Mo3NiB3 (Cmcm) was studied in r²SCAN, where its magnetic moment equals 0.00 μB/atom. intermetallic LaFe2Al10 (Cmcm, No. 63) was studied in r²SCAN, where its magnetic moment equals 0.00 μB/atom. intermetallic CrPtAl (P6_3/mmc, No. 194) was studied in r²SCAN, where its magnetic moment equals 0.00 μB/atom. intermetallic Co2GaAl (P4/mmm, No. 123) was studied in r²SCAN, where its magnetic moment equals 0.00 μB/atom. DyHCl2 (P6_3/mmc, No. 194) was studied in r2SCAN+rVV10 (remark: 4f moments left out), where its magnetic moment equals 0.00 μB/atom. Within r2SCAN+U, TlGdMo2O8 (Pbcn) (remark: the magnetic order is undecided) is found to have a magnetic moment of 0.00 μB/atom. the strontium tungsten oxide Sr5W3O14 (Cc, No. 9) was studied in HSE, where its magnetic moment equals 0.00 μB/atom. Ag2HgSnTeSe3 (Cm) was studied in r2SCANh, where its magnetic moment equals 0.00 μB/atom. intermetallic YMgIn (P6_3/mmc, No. 194) was studied in r²SCAN, where its magnetic moment equals 0.00 μB/atom. Within r2SCAN+rVV10, Sc5Sb4S (R-3m) is found to have a magnetic moment of 0.00 μB/atom. ScAsTe (P4/nmm, No. 129) was studied in r2SCAN+rVV10, where its magnetic moment equals 0.00 μB/atom. Within r2SCAN+rVV10, Zn3SbI2Cl (Pm, No. 6) is found to have a magnetic moment of 0.00 μB/atom.